Computed values

Crystal & Case & Functional & Remark & Mean length of the N-Ru bonds to the surface [Å] & Mean Bader charge of a molecule's largest adsorbed fragment [e] & Change in the cell's dipole moment from the uninhibited surface (positive if its positive end points outward) [e Å] \\
\hline
disordered RuO$_2$ layer on Ru(0001), with 3.8 OH per nm² (a model of ruthenium's native oxide) & full inhibitor layer of aniline (bound by aniline + OH* → C6H6N* + H2O), 1.57 nm² cell, 3.8 molecules per nm² & r²SCAN+rVV10 & one patch of a glass that a learned potential made; sensitive to the site & 2.09 & -0.21 & 1.30 \\